Simulation summary

r2SCAN+rVV10 run on bare Ru(0001), trichloro(cyclopentadienyl)hafnium adsorbed on a full inhibitor layer of acetylacetone (enol) (bound by Hacac → C5H7O2* + ½ H2; 2.5 per nm²), less one molecule per cell,, 1.57 nm² cell finished: shortest adsorbate–surface Cl–Ru distance (Cl of the adsorbate, Ru of the surface) = 2.42 Å, closest Hf···O contact, Hf of the molecule to O of an inhibitor = 2.05 Å, precursor Hf height relative to the top of the undisturbed layer (highest heavy atom) = 0.1 Å, adsorbate net charge from Bader analysis = -0.02 e